DFT results

When the (100) facet of Mn₃Al₂B₂ (manganese aluminum boride) in #65 (4.3 Å thick) is calculated with HSE06, the net magnetization is 1.47 μB per atom.
When a 2D form of VSn₃S₃Se₅ in #6 (2-layer stack) is calculated with rVV10, the net magnetization is 0.06 μB per atom.
When FeNb₂Te₅S in #8 is calculated with rVV10, the net magnetization is 0.25 μB per atom.
We ran r²SCAN on Ti2CrCo in Fm-3m (remark: doubtful) and found that its net magnetization is 0.59 μB per atom.
We ran HSE03 on Hf₂TiCrN₄ (hafnium titanium chromium nitride) in #119 and found that its net magnetization is 0.40 μB per atom.
When chromous bromide (CrBr₂) in #136 is calculated with TM, the net magnetization is 1.33 μB per atom.
We ran HSE06 on BaPbFeNbO6 in F-43m and found that its net magnetization is 0.50 μB per atom.
We ran WC on the (100) facet of RhPt₂Zn intermetallic in #139 (3.8 Å thick) and found that its net magnetization is 0.00 μB per atom.
We ran HSE12 on the (100) facet of Sn₂MnTe₄ (tin manganese telluride) in #12 (13.5 Å thick) and found that its net magnetization is 0.62 μB per atom.
When MnRh2Al in Fm-3m is calculated with MVS, the net magnetization is 1.11 μB per atom.
We ran HSE12 on Mn3Fe2Co in Cmm2 (remark: doubtful: the run may have ended in a false, metastable or unconverged electronic or spin state) and found that its net magnetization is 2.42 μB per atom.
We ran HISS on Gd₂Pd₄SiGe₃ in #38 and found that its net magnetization is 1.43 μB per atom.